P63mc ZnO containing 1.2×10²¹ cm⁻³ of Bi_Zn substitutional defects (2.78% of Zn sites), neutral dopants on a regular lattice, r2SCAN cell of the dopant-free crystal, SOC off
functional: r²SCAN
remark: not checked against measurements
doped-to-undoped band velocity ratio at the Fermi surface, corrected for supercell band folding: 0.91
unfolded-band spectral weight at kF: 83 %
Bi contribution to the band at the Fermi level: 3.9 %
contribution of the replaced host atom to the band at the Fermi surface before doping: 1.2 %

CdTe (F-43m) with Li replacing 1.56% of the Cd atoms (2.3×10²⁰ cm⁻³), periodic impurity array (q = 0), undoped r2SCAN+rVV10 latt. params., w/o SOC
functional: r²SCAN
remark: not checked against measurements
doped-to-undoped band velocity ratio at the Fermi surface, corrected for supercell band folding: 0.97
unfolded-band spectral weight at kF: 98 %
Li contribution to the band at the Fermi level: 0.2 %
contribution of the replaced host atom to the band at the Fermi surface before doping: 0.3 %

InAlP2(P-4m2):S_P 6.25%, 1.4×10²¹ cm⁻³, ordered alloy, periodic dopants in charge state q = 0, undoped lattice parameters from r2SCAN, w/o SOC
functional: r²SCAN
remark: not checked against measurements
doped-to-undoped band velocity ratio at the Fermi surface, corrected for supercell band folding: 1
unfolded-band spectral weight at kF: 91 %
S contribution to the band at the Fermi level: 4.0 %
contribution of the replaced host atom to the band at the Fermi surface before doping: 2.1 %

Cl-substituted 2H-MoSe2 (P63/mmc, 1.56% of Se replaced, N_Cl = 5.0×10²⁰ cm⁻³), bulk layered, fixed cell of the undoped crystal (r2SCAN+rVV10), periodic neutral dopants, 3m site, SOC excluded
functional: r²SCAN on r²SCAN+rVV10 geometries
remark: not checked against measurements; another form is close in energy, and other methods may prefer it; the mass is rough, as the band is strongly mixed
doped-to-undoped band velocity ratio at the Fermi surface, corrected for supercell band folding: 0.90